Computed values

DFT-PBEsol gives K₂SCl₄I₂ [I4/m, #87] an arithmetic mean of the Voigt and Reuss shear moduli of 4.84 GPa, an E_VRH of 12.85 GPa, a C11 of 20.24 GPa, a C12 of 6.30 GPa, a C13 of 10.75 GPa and a C33 of 15.46 GPa. Stillinger-Weber (force field) gives ordered Hg₀.₁₂₅Zn₀.₈₇₅S₀.₅Se₀.₅ [P3m1, #156] an arithmetic mean of the Voigt and Reuss shear moduli of 29.26 GPa, an E_VRH of 77.92 GPa, a C11 of 111.3 GPa, a C12 of 57.09 GPa, a C13 of 56.48 GPa and a C33 of 132.9 GPa. PET-OMat-S (machine-learned potential) gives ordered Sc₀.₈Al₀.₂N [I4/m, #87] an arithmetic mean of the Voigt and Reuss shear moduli of 146.3 GPa, an E_VRH of 353.2 GPa, a C11 of 383.2 GPa, a C12 of 111.6 GPa, a C13 of 113.4 GPa and a C33 of 364.4 GPa. DFT (r2SCAN) predicts that CsScTe₂ [Ama2, #40] has an arithmetic mean of the Voigt and Reuss shear moduli of 2.94 GPa, an E_VRH of 7.63 GPa, an isotropic Poisson ratio (VRH) of 0.297, a speed of sound (longitudinal, polycrystalline) of 1.689 km/s and a polycrystalline shear wave velocity of 0.908 km/s. SevenNet-0 (machine-learned potential) predicts that LiAg3Ge2O6 [P21] has an arithmetic mean of the Voigt and Reuss shear moduli of 18.17 GPa, an E_VRH of 49.96 GPa, a highest Γ-point phonon frequency of the simulation cell of 738.1 cm^-1, an isotropic Poisson ratio (VRH) of 0.374, a speed of sound (longitudinal, polycrystalline) of 4.022 km/s and a polycrystalline shear wave velocity of 1.802 km/s. PET-OMAD-S (machine-learned potential) predicts that SrZn₂PbTeSe₃ [Pm, #6] has an arithmetic mean of the Voigt and Reuss shear moduli of 18.71 GPa, an E_VRH of 48.83 GPa, an isotropic Poisson ratio (VRH) of 0.305, a speed of sound (longitudinal, polycrystalline) of 3.374 km/s, a polycrystalline shear wave velocity of 1.786 km/s and a Debye temperature ΘD from the average sound velocity of 195.8 K. PET-OMAD-S (machine-learned potential) gives Ta₄GeC₂P [P6̄m2, #187] an arithmetic mean of the Voigt and Reuss shear moduli of 117.7 GPa, an E_VRH of 298.8 GPa, a C11 of 327.3 GPa, a C12 of 128.2 GPa, a C13 of 176.5 GPa and a C33 of 337.3 GPa. DFT-PBEsol predicts that ZrSiN2O [Cc] has an arithmetic mean of the Voigt and Reuss shear moduli of 47.51 GPa, an E_VRH of 127.1 GPa, an isotropic Poisson ratio (VRH) of 0.338, a speed of sound (longitudinal, polycrystalline) of 7.407 km/s and a polycrystalline shear wave velocity of 3.666 km/s. PET-OMat-S (machine-learned potential) predicts that YSc₂Rh₃Ni₆ [C2/m, #12] has an arithmetic mean of the Voigt and Reuss shear moduli of 58.03 GPa, an E_VRH of 153.3 GPa, a highest Γ-point phonon frequency of the simulation cell of 263.2 cm^-1, an enthalpy of mixing ΔH_mix from the P4/mmm end members ScRhNi₂ and YRhNi₂ of 7.466 meV/atom, an isotropic Poisson ratio (VRH) of 0.321 and a speed of sound (longitudinal, polycrystalline) of 5.160 km/s. MACE-MPA-0 (machine-learned potential) gives ScTl2InCl6 [R3] an arithmetic mean of the Voigt and Reuss shear moduli of 4.96 GPa, an E_VRH of 13.38 GPa, a C11 of 25.41 GPa, a C12 of 16.54 GPa, a C13 of 10.81 GPa and a C33 of 14.70 GPa. DFT-PBEsol gives ordered Ga₀.₇₅Al₀.₂₅P₀.₅Sb₀.₅ [R3m, #160] an arithmetic mean of the Voigt and Reuss shear moduli of 35.42 GPa, an E_VRH of 89.50 GPa, a C11 of 112.3 GPa, a C12 of 39.58 GPa, a C13 of 32.94 GPa and a C33 of 132.5 GPa. PET-OMAD-S (machine-learned potential) predicts that CaPt₃B [P4mm, #99] has an arithmetic mean of the Voigt and Reuss shear moduli of 39.06 GPa, an E_VRH of 108.8 GPa, a C11 of 228.8 GPa, a C12 of 144.0 GPa, a C13 of 142.6 GPa and a C33 of 207.4 GPa. PET-OMat-S (machine-learned potential) predicts that Ti2NP [P63/mmc] has an arithmetic mean of the Voigt and Reuss shear moduli of 123.5 GPa, an E_VRH of 304.4 GPa, a C11 of 304.7 GPa, a C12 of 95.22 GPa, a C13 of 141.9 GPa and a C33 of 352.6 GPa. SevenNet-l3i5 (machine-learned potential) predicts that Ba₂GeO₄ [Ama2, #40] has an arithmetic mean of the Voigt and Reuss shear moduli of 26.63 GPa, an E_VRH of 69.94 GPa, an isotropic Poisson ratio (VRH) of 0.313, a speed of sound (longitudinal, polycrystalline) of 4.331 km/s, a polycrystalline shear wave velocity of 2.259 km/s and a Debye temperature ΘD from the average sound velocity of 283.6 K. PET-OMAD-S (machine-learned potential) gives Cd5OSe4 [I-4m2] an arithmetic mean of the Voigt and Reuss shear moduli of 13.75 GPa, an E_VRH of 38.23 GPa, a C11 of 87.89 GPa, a C12 of 42.53 GPa, a C13 of 51.93 GPa and a C33 of 61.02 GPa. PET-MAD-S 1.6 (machine-learned potential) predicts that CaScTaAu₂ [I4̄m2, #119] has an arithmetic mean of the Voigt and Reuss shear moduli of 24.46 GPa, an E_VRH of 67.29 GPa, a C11 of 119.8 GPa, a C12 of 55.74 GPa, a C13 of 84.23 GPa and a C33 of 142.7 GPa. PET-OMat-S (machine-learned potential) gives ordered Hf₀.₂₅Ti₀.₇₅C [Cmmm, #65] an arithmetic mean of the Voigt and Reuss shear moduli of 156.1 GPa, an E_VRH of 385.6 GPa, an isotropic Poisson ratio (VRH) of 0.235, a speed of sound (longitudinal, polycrystalline) of 7.973 km/s, a polycrystalline shear wave velocity of 4.692 km/s and a Debye temperature ΘD from the average sound velocity of 699.6 K. DFT (r2SCAN) predicts that CaCl2-type PtO₂ has an arithmetic mean of the Voigt and Reuss shear moduli of 96.57 GPa, an E_VRH of 254.8 GPa, an isotropic Poisson ratio (VRH) of 0.319, a speed of sound (longitudinal, polycrystalline) of 5.588 km/s, a polycrystalline shear wave velocity of 2.880 km/s and a Debye temperature ΘD from the average sound velocity of 434.4 K. PET-OMat-S (machine-learned potential) predicts that ZrTiMoN₃ [P312, #149] has an arithmetic mean of the Voigt and Reuss shear moduli of 143.3 GPa, an E_VRH of 364.2 GPa, a C11 of 402.8 GPa, a C12 of 141.7 GPa, a C13 of 199.2 GPa and a C33 of 540.2 GPa. DFT-PBEsol gives BaSnV2O8 [P-3m1] an arithmetic mean of the Voigt and Reuss shear moduli of 25.84 GPa, an E_VRH of 69.21 GPa, a C11 of 132.1 GPa, a C12 of 68.06 GPa and a C13 of 41.03 GPa. DFT-PBEsol gives Cs₂KIrO₆ [Fm3̄m, #225] an arithmetic mean of the Voigt and Reuss shear moduli of 20.17 GPa, an E_VRH of 51.88 GPa, a C11 of 82.85 GPa, a C12 of 19.11 GPa and a C44 of 14.73 GPa. SOGGA gives CaTa2O6 [P4/mmm] an arithmetic mean of the Voigt and Reuss shear moduli of 96.16 GPa, an E_VRH of 250.8 GPa, a C11 of 453.2 GPa, a C12 of 57.79 GPa and a C13 of 107.0 GPa. MACE-MPA-0 (machine-learned potential) predicts that InSnCu₄ [F4̄3m, #216] has an arithmetic mean of the Voigt and Reuss shear moduli of 28.28 GPa, an E_VRH of 76.29 GPa, a C11 of 107.9 GPa, a C12 of 72.18 GPa, a C44 of 38.49 GPa and an isotropic Poisson ratio (VRH) of 0.349. rVV10 predicts that ordered GaTe₀.₂₅Se₀.₇₅ [Pm, #6] has an arithmetic mean of the Voigt and Reuss shear moduli of 15.95 GPa, an E_VRH of 40.42 GPa, a highest Γ-point phonon frequency of the simulation cell of 278.7 cm^-1, an enthalpy of mixing ΔH_mix from the R3m end members GaSe and GaTe of 14.45 meV/atom and an isotropic Poisson ratio (VRH) of 0.267. DFT-PBEsol predicts that K2CuI [Cmcm] has an arithmetic mean of the Voigt and Reuss shear moduli of 6.28 GPa, an E_VRH of 15.43 GPa, an isotropic Poisson ratio (VRH) of 0.229, a speed of sound (longitudinal, polycrystalline) of 2.474 km/s, a polycrystalline shear wave velocity of 1.466 km/s and a Debye temperature ΘD from the average sound velocity of 143.6 K. PET-OMat-S (machine-learned potential) gives TaWMo₄ [Cmmm, #65] an arithmetic mean of the Voigt and Reuss shear moduli of 111.5 GPa, an E_VRH of 291.2 GPa, an isotropic Poisson ratio (VRH) of 0.306, a speed of sound (longitudinal, polycrystalline) of 5.584 km/s, a polycrystalline shear wave velocity of 2.952 km/s and a Debye temperature ΘD from the average sound velocity of 388.3 K. PET-OMAD-S (machine-learned potential) predicts that MgZnGa [F4̄3m, #216] has an arithmetic mean of the Voigt and Reuss shear moduli of 25.47 GPa, an E_VRH of 66.49 GPa, a C11 of 83.96 GPa, a C12 of 43.42 GPa, a C44 of 29.67 GPa and an isotropic Poisson ratio (VRH) of 0.305. SevenNet-l3i5 (machine-learned potential) gives Ag₂CuSiS₄ [I4̄, #82] an arithmetic mean of the Voigt and Reuss shear moduli of 13.53 GPa, an E_VRH of 38.02 GPa, a C11 of 78.20 GPa, a C12 of 64.96 GPa, a C13 of 59.31 GPa and a C33 of 76.06 GPa. PET-OMat-S (machine-learned potential) gives YZrAg4 [Cmmm] an arithmetic mean of the Voigt and Reuss shear moduli of 30.25 GPa, an E_VRH of 81.21 GPa, an isotropic Poisson ratio (VRH) of 0.342, a speed of sound (longitudinal, polycrystalline) of 3.903 km/s, a polycrystalline shear wave velocity of 1.911 km/s and a Debye temperature ΘD from the average sound velocity of 233.7 K. PET-OMAD-S+D3(BJ) (machine-learned potential) predicts that ordered Sn₀.₅Ge₂.₅N₄ [Pm, #6] has an arithmetic mean of the Voigt and Reuss shear moduli of 62.14 GPa, an E_VRH of 161.4 GPa, a highest Γ-point phonon frequency of the simulation cell of 904.2 cm^-1, an isotropic Poisson ratio (VRH) of 0.298, a Vickers hardness (empirical model) of 9.383 GPa and a speed of sound (longitudinal, polycrystalline) of 6.257 km/s. DFT-PBEsol gives Al₂B₃N₄As [Imm2, #44] an arithmetic mean of the Voigt and Reuss shear moduli of 158.6 GPa, an E_VRH of 385.3 GPa, an isotropic Poisson ratio (VRH) of 0.215, a Vickers hardness (empirical model) of 23.94 GPa, a speed of sound (longitudinal, polycrystalline) of 10.48 km/s and a polycrystalline shear wave velocity of 6.314 km/s. SevenNet-0 (machine-learned potential) gives WAuSe₄ [P2/m, #10] (remark: doubtful: it relaxed to a cell whose proportions differ from the given one's by over 8%) an arithmetic mean of the Voigt and Reuss shear moduli of 10.43 GPa, an E_VRH of 27.17 GPa, a highest Γ-point phonon frequency of the simulation cell of 201.2 cm^-1, an isotropic Poisson ratio (VRH) of 0.303, a speed of sound (longitudinal, polycrystalline) of 2.127 km/s and a polycrystalline shear wave velocity of 1.132 km/s.